First-principles data

At the r2SCAN+rVV10+SOC level, a Ta_Sb center (5-fold site) in Sb2AsS2 in C2/m (1 out of 12) shows a substitution energy E_sub of -0.67 eV.
According to mBEEF, Ta substituting for Mo (site 1 of 3) in Mo3VS3Te5 in P1 (1 in 6) (remark: doubtful: it includes the strain energy of another functional's geometry) has a substitution energy E_sub of -0.58 eV.
At the HSE06+D3(BJ) level, a Te_Se center (3-fold site) in laitakarite (Bi4Se3) (1 out of 12) shows a substitution energy E_sub of 0.25 eV.
According to PET-OMat-S (machine-learned potential), a Hf_Ti center in SnAlTi2 in P4/mmm (1 out of 16) has a substitution energy E_sub of 0.16 eV.
According to PET-OMat-S (machine-learned potential), an Er_Ta center in TaTe4 in C2/c (1 out of 6) has a substitution energy E_sub of -1.76 eV.
According to LDA, Au substituting for Mg in MgC2 in P42/mnm (1 in 16) (remark: doubtful: it includes the strain energy of another functional's geometry) has a substitution energy E_sub of 3.54 eV.
At the r2SCAN-L level, an Ag_Ir center (site 1 of 3) in Ir4ScLa2Sb3 in C222 (1 out of 12) (remark: doubtful: it includes the strain energy of another functional's geometry) shows a substitution energy E_sub of 0.76 eV.
At the HSE06 level, an Al_Si center in Fe-langasite Sr3Fe3Si2NbO14 (1 out of 6) (remark: not the ground state) shows a substitution energy E_sub of 3.38 eV.
According to r2SCAN, Ge substituting for Si in FeSi in Pm-3m (1 in 16) has a substitution energy E_sub of 1.44 eV.
At the SevenNet-l3i5 (machine-learned potential) level, a Pt_Pd center in Al4Au3PdY2 in P-4m2 (1 out of 4) shows a substitution energy E_sub of -0.44 eV.
At the SevenNet-l3i5 (machine-learned potential) level, an In_Pt center (site 3 of 3) in Pt3VSe5Te3 in P3m1 (1 out of 9) (remark: doubtful: it includes the strain energy of another functional's geometry) shows a substitution energy E_sub of 0.35 eV.
According to PBEsol, a Sb_Si center (4-fold site) in Zn4CuCa2Si3 in C222 (1 out of 9) has a substitution energy E_sub of -0.10 eV.
At the r2SCAN level, an Au_Pd center in Ni7Pd2La3 in C2/m (1 out of 6) shows a substitution energy E_sub of 0.09 eV.
According to PBEsol, a vanadium substitutional on La in BiLa2O2 in I4/mmm (1 out of 10) has a substitution energy E_sub of 4.53 eV.
According to vdW-DF2, Ga substituting for Si (site 3 of 5) in Si5C in P2/m (1 in 20) (remark: doubtful: it includes the strain energy of another functional's geometry) has a substitution energy E_sub of 0.76 eV.
At the revTPSS level, Zr substituting for Nb (8-fold site) in Nb4Mo3Cr in P4/mmm (1 in 16) (remark: doubtful: it includes the strain energy of another functional's geometry) shows a substitution energy E_sub of 0.42 eV.